Calculations on the reaction Si-O + CH3OH → Si-OCH3 + H-O of one molecule with one Si-O bond in amorphous SiO2 (at one 1.62 Å bond picked as typical, with the attacked Si bonded to 4 O, and the leaving O to 2 Si at an angle of 142° to the bond) with r2SCAN on r2SCAN+rVV10 geometries (remark: the same calculation in r2SCAN+rVV10 missed its lab check on reaction energies; a learned potential made the glass) yield a Δ_rE relative to the infinitely separated molecule and glass, negative if exoergic of 0.92 eV. Calculations on an O atom (bonded to H and C; donating an H bond to O) of intact adsorbed acetylacetone (enol) on clean β-Si3N4(0001) surface (coverage 0.67 × 10¹⁴ cm⁻²) with r2SCAN ΔSCF on r2SCAN+rVV10 geometries (remark: its lab check passed, but had no case like this; the surface is metastable, as it has a lower form; at best metastable, as a reacted form is lower; less sure, as electrons probably drifted into a level that the hole pulls down) yield a BE(O 1s) relative to E_vac of the surface prior to adsorption (single-line experimental calibration) of 539.77 eV.